DFT results

We ran harmonic transition-state theory on optB88-vdW//rev-vdW-DF2 on the elementary step HCOOH* → HCO* + OH* on Mo(110) at an O precoverage of 6.2 nm⁻² (1.12 nm² cell) (remark: the same calculation in rev-vdW-DF2 missed its lab check on clean surfaces' barriers; the layer rearranges into a higher form than its reference, and a lower one may exist; any barrier to entering the layer is left out) and found that its log10 of the reactive sticking coefficient at 300 °C, neglecting site blocking by the layer is 0.0.
When the reaction HCOOH* → HCO* + OH* on Ru(0001) precovered with 1.3 (Cp) per nm² (1.59 nm² cell) is calculated with harmonic transition-state theory on optB88-vdW//rev-vdW-DF2 (remark: the same calculation in rev-vdW-DF2 missed its lab check on clean surfaces' barriers; any barrier to entering the layer is left out), the log10 of the reactive sticking coefficient at 300 °C, neglecting site blocking by the layer is 0.0.
We ran harmonic transition-state theory on RPBE//rev-vdW-DF2 on the reaction Ni(CH2CHCH2)(Cp)* → Ni(Cp)* + CH2CHCH2* on Ni/Si-terminated NiSi(111) precovered with 2.6 N(CH3)2 per nm² (1.16 nm² cell) (remark: the barrier may be too high, as the path starts above the reactants' lowest state; the layer rearranges into a higher form than its reference, and a lower one may exist; any barrier to entering the layer is left out; may be too fast, as any rise to the separated fragments isn't counted) and found that its log10 of the reactive sticking coefficient at 300 °C, neglecting site blocking by the layer is -21.1.
We ran harmonic transition-state theory on r²SCAN+rVV10//rev-vdW-DF2 on the reaction Sc(MeCp)3* → Sc(cyclo[C(CH2)CHCHCHCH])(MeCp)2* + H* on Al/Sc-terminated Al3Sc(111) precovered with 2.5 CH3CH(CH2)CH3 per nm² (2.03 nm² cell) (remark: the same calculation in rev-vdW-DF2 missed its lab check on clean surfaces' barriers; the surface itself rearranges; the layer rearranges into a higher form than its reference, and a lower one may exist; any barrier to entering the layer is left out; may be too fast, as any rise to the separated fragments isn't counted) and found that its log10 of the reactive sticking coefficient at 300 °C, neglecting site blocking by the layer is -4.2.
We ran harmonic transition-state theory on rev-vdW-DF2 on HCHO* → HCO* + H* on Rh(111) at a MeCp precoverage of 1.9 nm⁻² (1.57 nm² cell) (remark: this method missed its lab check on clean surfaces' barriers; any barrier to entering the layer is left out) and found that its log10 of the reactive sticking coefficient at 300 °C, neglecting site blocking by the layer is 0.0.
When the reaction Si2H6* → SiH3SiH2* + H* on Ru/Si-terminated CsCl-type RuSi(110) precovered with 7.2 Cl per nm² (0.97 nm² cell) is calculated with harmonic transition-state theory on optB88-vdW//rev-vdW-DF2 (remark: the same calculation in rev-vdW-DF2 missed its lab check on clean surfaces' barriers; the surface itself rearranges; the layer rearranges into a higher form than its reference, and a lower one may exist; any barrier to entering the layer is left out), the log10 of the reactive sticking coefficient at 300 °C, neglecting site blocking by the layer is 0.0.
We ran harmonic transition-state theory on RPBE//rev-vdW-DF2 on the splitting of surface-bound HCOOH into surface-bound CHOH and O on the iridium (111) surface already carrying 1.9 cyclopentadienyl ligands per square nanometer (1.61 nm² cell) (remark: the layer has a lower arrangement that the search missed; any barrier to entering the layer is left out) and found that its log10 of the reactive sticking coefficient at 300 °C, neglecting site blocking by the layer is -16.0.
When the reaction Ru(dmbd)(CO)3* → Ru(CH3C(CH2)C(CH2)CH2)(CO)3* + H* on Al-terminated RuAl(100) precovered with 22.3 Ru per nm² (1.61 nm² cell, dmbd: 2,3-dimethylbutadiene) is calculated with harmonic transition-state theory on r²SCAN+rVV10//rev-vdW-DF2 (remark: the same calculation in rev-vdW-DF2 missed its lab check on clean surfaces' barriers; may include the slab's own magnetism; the search may have missed a lower arrangement of the layer; may be too fast, as any rise to the separated fragments isn't counted), the base-10 logarithm of the reactive sticking coefficient at 300 °C is 0.0.
We ran harmonic transition-state theory on optB88-vdW//rev-vdW-DF2 on the reaction Ni(iPr-amd)2* → Ni(CH3CH(CH2)NC(CH3)NCH(CH3)CH3)(iPr-amd)* + H* on Al/Ni-terminated NiAl(110) precovered with 0.6 iPr-amd per nm² (1.64 nm² cell, iPr-amd: N,N'-diisopropylacetamidinate) (remark: the same calculation in rev-vdW-DF2 missed its lab check on clean surfaces' barriers; any barrier to entering the layer is left out; may be too fast, as any rise to the separated fragments isn't counted) and found that its log10 of the reactive sticking coefficient at 300 °C, neglecting site blocking by the layer is -0.1.
We ran harmonic transition-state theory on r²SCAN+rVV10//rev-vdW-DF2 on AlH(CH$_3$)$_2$* → AlH(CH$_3$)* + CH$_3$* on Al-terminated Al$_3$Ta(110) with 8.6 CH$_3$O nm⁻² preadsorbed (1.4 nm² cell) (remark: the same calculation in rev-vdW-DF2 missed its lab check on clean surfaces' barriers; the layer has a lower arrangement that the search missed; the surface itself rearranges; the layer rearranges into a higher form than its reference, and a lower one may exist; only an estimate, as no saddle converged) and found that its log10 of the reactive sticking coefficient at 300 °C, neglecting site blocking by the layer is -12.3.
We ran harmonic transition-state theory on optB88-vdW//rev-vdW-DF2 on the reaction SiH$_2$I$_2$* → SiHI$_2$* + H* on Si-terminated TaSi$_2$(10-12) precovered with 3.9 N(CH$_3$)$_2$ per nm² (1.53 nm² cell) (remark: the same calculation in rev-vdW-DF2 missed its lab check on clean surfaces' barriers; the layer rearranges into a higher form than its reference, and a lower one may exist; the barrier may be far too high, as the top wasn't joined to the reactant; any barrier to entering the layer is left out; no saddle, as the path falls straight to the products) and found that its log10 of the reactive sticking coefficient at 300 °C, neglecting site blocking by the layer is -6.5.
When F loss from NbF$_5$* to give NbF$_4$* and F* on the Si-terminated (10-12) facet of NbSi$_2$ already carrying 5.2 I adatoms per nm² (1.53 nm² cell) is calculated with harmonic transition-state theory on rev-vdW-DF2 (remark: this method missed its lab check on clean surfaces' barriers; any barrier to entering the layer is left out; the saddle is mainly another motion than the bond's breaking; may be too fast, as any rise to the separated fragments isn't counted), the log10 of the reactive sticking coefficient at 300 °C, neglecting site blocking by the layer is -2.9.